substrate-free Hf$_{0.5}$Zr$_{0.5}$O$_{2}$ film with a thickness of 8 cation layers, cut parallel to the (101) plane of the polar Pca21 crystal, polar axis c, Hf and Zr in alternate planes, with 3 NH3 taken up on each face per 37 Å² cell by r²SCAN+rVV10 (remark: not checked against measurements; it may have no barrier to the lower form; only metastable) → mean cation Bader charge in cation layer 1 (counted from the polarization's positive face) 2.62 e, mean cation Bader charge in cation layer 2 (counted from the polarization's positive face) 2.66 e, mean cation Bader charge in cation layer 3 (counted from the polarization's positive face) 2.67 e, mean cation Bader charge in cation layer 4 (counted from the polarization's positive face) 2.67 e, mean cation Bader charge in cation layer 5 (counted from the polarization's positive face) 2.67 e, mean cation Bader charge in cation layer 6 (counted from the polarization's positive face) 2.68 e
Al3Sc (space group Pm-3m), randomly placed Ni atoms on Al sites, 12.0 per 100 lattice sites, or 16% of the Al sites by PBEsol → density of states at the Fermi level 0.47 states/(eV atom)